Simulation summary

Calculations on hexagonal GeMn3 with PBEsol+DMFT yield a largest long-lived d-shell local moment in the paramagnetic state of 3.062 μB and an instantaneous d-shell moment (maximum over sites) of 3.354 μB.